Q: What does the study of a defect (r2SCAN, along one configuration coordinate) give for lithium incorporated on the magnesium sublattice in Mg3RuI8 (No. 166) (remark: relaxed again to a volume 10% larger than its try's)?
A: The room-temperature linewidth of the acceptor emission band is 0.20 eV.

Task: estimate the the study of a defect (r2SCAN+rVV10, along one configuration coordinate) result for carbon incorporated on the nitrogen sublattice in tetragonal CsN3.
Answer: room-temperature linewidth of the acceptor emission band 0.47 eV and Huang-Rhys factor of the defect 17.4

Q: What does the study of a defect (r2SCAN+rVV10, along one configuration coordinate) give for phosphorus incorporated on the sulfur sublattice in MgBe2S3 (No. 36)?
A: The room-temperature linewidth of the acceptor emission band is 0.44 eV and the Huang-Rhys factor of the defect is 8.8.

Q: What does the study of a defect (r2SCAN+rVV10, along one configuration coordinate) give for In on Sn's site in PbSn2I6 (P-31m) (remark: relaxed again to a c axis 8% shorter than its try's)?
A: The room-temperature linewidth of the acceptor emission band is 0.43 eV and the Huang-Rhys factor of the defect is 61.5.

Q: What does the study of a defect (r2SCAN, along one configuration coordinate) give for nickel incorporated on the copper sublattice in CuZn2AlS4 (No. 121)?
A: The room-temperature linewidth of the acceptor emission band is 0.29 eV and the Huang-Rhys factor of the defect is 7.3.

Q: What does the study of a defect (r2SCAN, along one configuration coordinate) give for Se on Br's site in Sr3AsBr3 (Pm-3m)?
A: The room-temperature linewidth of the acceptor emission band is 0.30 eV and the Huang-Rhys factor of the defect is 16.8.

Q: What does the study of a defect (r2SCAN, along one configuration coordinate) give for antimony incorporated on the tellurium sublattice in ordered ZnTe0.8Se0.2 (No. 82)?
A: The room-temperature linewidth of the acceptor emission band is 0.19 eV.

Q: What does the study of a defect (r2SCAN, along one configuration coordinate) give for P on S's site in zinc-blende ZnS (F-43m)?
A: The room-temperature linewidth of the acceptor emission band is 0.34 eV and the Huang-Rhys factor of the defect is 11.2.

Q: What does the study of a defect (r2SCAN+rVV10, along one configuration coordinate) give for Zn on Ga's site in GaCH3Te (C2)?
A: The room-temperature linewidth of the acceptor emission band is 0.29 eV and the Huang-Rhys factor of the defect is 9.5.

Task: estimate the the study of a defect (r2SCAN, along one configuration coordinate) result for nickel incorporated on the copper sublattice in CuBe2AlS4 (No. 31).
Answer: room-temperature linewidth of the acceptor emission band 0.31 eV and Huang-Rhys factor of the defect 4.8

Q: What does r2SCAN+rVV10 give for S on Cl's site in Rb2TlAs2Cl9 (P-3m1)?
A: The room-temperature linewidth of the acceptor emission band is 0.46 eV.

Q: What does the study of a defect (r2SCAN+rVV10, along one configuration coordinate) give for phosphorus incorporated on the sulfur sublattice in Li3ZnGa2AlS7 (No. 1)?
A: The room-temperature linewidth of the acceptor emission band is 0.40 eV and the Huang-Rhys factor of the defect is 14.5.

Task: estimate the r2SCAN+rVV10 result for phosphorus incorporated on the sulfur sublattice in LiAgSiS3 (No. 9).
Answer: room-temperature linewidth of the acceptor emission band 0.35 eV and Huang-Rhys factor of the defect 7.3

Task: estimate the the study of a defect (r2SCAN+rVV10, along one configuration coordinate) result for antimony incorporated on the tellurium sublattice in GaAl2Te3 (No. 12).
Answer: room-temperature linewidth of the acceptor emission band 0.25 eV and Huang-Rhys factor of the defect 8.4

Q: What does the study of a defect (r2SCAN, along one configuration coordinate) give for Ni on Cu's site in CuAlTe2 (I-42d)?
A: The room-temperature linewidth of the acceptor emission band is 0.24 eV and the Huang-Rhys factor of the defect is 9.5.

Q: What does the study of a defect (r2SCAN+rVV10, along one configuration coordinate) give for phosphorus incorporated on the sulfur sublattice in Li2Mg2Hg3Al2S9 (No. 1)?
A: The room-temperature linewidth of the acceptor emission band is 0.38 eV and the Huang-Rhys factor of the defect is 14.5.